CaMnAl11 (C2/m, no. 12) by r²SCAN => plasma energy 4.36 eV, rms electron group velocity at EF 5.60 ×10⁵ m/s, ρ0 × λ 15.7 ×10⁻¹⁶ Ω m², lowest plasma frequency ωp 2.93 eV, maximum plasma frequency 5.13 eV, resistivity × MFP along the best axis 11.7 ×10⁻¹⁶ Ω m²
RaSbO2Br (Cmcm, no. 63) by r²SCAN => EFG tensor eigenvalue Vzz for O 6.89 ×10²¹ V/m², EFG asymmetry (O) 0.67, O quadrupolar coupling constant CQ (absolute value) 4.27 MHz, O NQR frequency ν_NQR (highest line) 1.19 MHz, EFG tensor eigenvalue Vzz for Br 2.45 ×10²¹ V/m², EFG asymmetry (Br) 0.84
Ti4C3Sb (P6_3/mmc, no. 194) by r²SCAN => intensity reflection coefficient at 450 nm 44 %, intensity reflection coefficient at 550 nm 46 %, intensity reflection coefficient at 633 nm 52 %, intensity reflection coefficient at 650 nm 53 %
Ti4ZnSnC2 (P-6m2) by r²SCAN => EFG tensor eigenvalue Vzz for C 0.17 ×10²¹ V/m², EFG asymmetry (C) 0.00
Rb2BaNp2O7 (I4/mmm, no. 139) by r2SCAN+U => magnetic moment 0.00 μB/atom
BaSr5Zn6 (Cmmm, no. 65) by r²SCAN => imaginary part of the dielectric constant due to interband transitions at 0.5 eV 65, imaginary part of the dielectric constant due to interband transitions at 0.75 eV 45, imaginary part of the dielectric constant due to interband transitions at 1 eV 22, imaginary part of the dielectric constant due to interband transitions at 1.25 eV 12, imaginary part of the dielectric constant due to interband transitions at 1.5 eV 9.4, imaginary part of the dielectric constant due to interband transitions at 2 eV 11
Nb2RhAl3 (P63/mmc) by r²SCAN => absorption cross section per particle volume (C_abs/V) for a small sphere immersed in water, 400 to 700 nm 14 μm²/μm³, absorption cross section per particle volume (C_abs/V) for a small sphere immersed in water, 700 to 1350 nm 4.9 μm²/μm³
Mg4AgIn5 (P4/mmm, no. 123) by r²SCAN => Re εr at 633 nm wavelength -28, optical dielectric constant (imaginary part, 633 nm) 31